At the HSE12 level, the (100) surface of RaSr2F6 (I4/mmm) (4.2 Å film) shows an electron affinity of 0.83 eV.
According to HSE06, the (100) face of MgSO4 (I41/amd, #141) (9.9 Å film) has a calculated band gap of 7.34 eV.